Task: estimate the GLLB-SC result for a sheet of SnZnS2 (R3m) (2 layers).
Answer: mean electron effective mass 0.61 m_e